Simulation summary

## ThSi2-type YSi2 [I41/amd]
TPSS results
average DOS within approximately ±0.4 eV of the Fermi level: 0.448 states/eV per atom

## ZrCo2Zn [#225]
r²SCAN results
average DOS within approximately ±0.4 eV of the Fermi level: 0.395 states/eV per atom

## V2GaC MAX phase, Pb incorporated on the Ga sublattice (Pb_Ga), 1 in 8
HISS results
average DOS within approximately ±0.4 eV of the Fermi level: 0.391 states/eV per atom

## TaMoNiAl [F-43m], Re substituting for Mo, 12.5% Re
HLE17 results
remark: doubtful: the average over energy may be far from the value at the Fermi level itself, and can even change the other way
average DOS within approximately ±0.4 eV of the Fermi level: 0.616 states/eV per atom

## phi-AgIn2 [#140], Cu incorporated on the Ag sublattice (Cu_Ag), 1 in 8
GGA-PBEsol results
average DOS within approximately ±0.4 eV of the Fermi level: 0.375 states/eV per atom

## Cu2OCl2 [Fddd]
r²SCAN results
average DOS within approximately ±0.4 eV of the Fermi level: 0.681 states/eV per atom

## NbMoS2Se2 [Pmm2]
rVV10 results
average DOS within approximately ±0.4 eV of the Fermi level: 0.577 states/eV per atom

## Ba3AlSb2O9 [P-3m1], C substituting for O (next to 2 Sb), 1 in 18
r²SCAN results
average DOS within approximately ±0.4 eV of the Fermi level: 0.114 states/eV per atom

## In4AlAs3Sb2 [#160], Bi incorporated on the Sb sublattice (Bi_Sb) (next to 4 In), 1 in 8
optB86b-vdW results
average DOS within approximately ±0.4 eV of the Fermi level: 0.069 states/eV per atom

## Ti2RuPt5 [#55], neutral Ru-on-Pt antisite (Ru_Pt) (site 3 of 3), 32-atom cell
OFR2 results
average DOS within approximately ±0.4 eV of the Fermi level: 0.550 states/eV per atom

## Y2HfP3 [P-3m1], Er substituting for Y, 1 in 8
r²SCAN results
average DOS within approximately ±0.4 eV of the Fermi level: 0.330 states/eV per atom
spin polarization P close to the Fermi level: -30.76 %
net spin magnetic moment per cell: 2.643 μ_B
maximum atom-resolved spin moment: 2.662 μ_B

## BaLaNi2As2 [#164]
HSE06 results
average DOS within approximately ±0.4 eV of the Fermi level: 0.307 states/eV per atom

## LaY5As3P3 [#8]
MS2 results
average DOS within approximately ±0.4 eV of the Fermi level: 0.099 states/eV per atom

## Sc2FeRuCo4C2 [#139]
LAK results
average DOS within approximately ±0.4 eV of the Fermi level: 0.407 states/eV per atom
spin polarization P close to the Fermi level: -34.34 %
maximum atom-resolved spin moment: 2.587 μ_B

## La5Sb3Br [P63/mcm], neutral Br vacancy, 36-atom cell
r2SCAN+SOC results
average DOS within approximately ±0.4 eV of the Fermi level: 0.795 states/eV per atom

## Hf2TaS4Se2 [P-3m1], Bi substituting for S (site 2 of 2), 1 in 16
optPBE-vdW results
average DOS within approximately ±0.4 eV of the Fermi level: 0.323 states/eV per atom

## TaRuB [#51]
HSE06 results
remark: doubtful: the cell's symmetry or starting geometry may have kept it from a lower structure
average DOS within approximately ±0.4 eV of the Fermi level: 0.384 states/eV per atom

## CuO [#87], Al incorporated on the Cu sublattice (Al_Cu), 1 in 16
GGA-PBEsol results
average DOS within approximately ±0.4 eV of the Fermi level: 0.558 states/eV per atom

## Sc2Ir3Rh3B4 [P2/m], Au substituting for Rh (site 1 of 3), 1 in 6
r²SCAN results
average DOS within approximately ±0.4 eV of the Fermi level: 0.345 states/eV per atom

## Mg2Ga5 [I4/mmm], In substituting for Mg, 1 in 12
r²SCAN results
average DOS within approximately ±0.4 eV of the Fermi level: 0.236 states/eV per atom

## Al4Zr2C5 [#166], P incorporated on the C sublattice (P_C) (next to 5 Al), 20% P
rVV10 results
average DOS within approximately ±0.4 eV of the Fermi level: 0.138 states/eV per atom

## Ca5SbP2 [#69], Se incorporated on the P sublattice (Se_P), 1 in 8
SCAN+rVV10 results
average DOS within approximately ±0.4 eV of the Fermi level: 0.271 states/eV per atom

## Ir2Rh9Pt [#123], neutral Rh vacancy (V_Rh) (site 4 of 4), 48-atom cell
r2SCAN+SOC results
average DOS within approximately ±0.4 eV of the Fermi level: 1.242 states/eV per atom

## CoNi3Cu4 [#99], neutral Co vacancy (V_Co), 32-atom cell
GGA-PBEsol results
average DOS within approximately ±0.4 eV of the Fermi level: 0.907 states/eV per atom
spin polarization P close to the Fermi level: -47.63 %
net spin magnetic moment per cell: 10.16 μ_B
maximum atom-resolved spin moment: 1.745 μ_B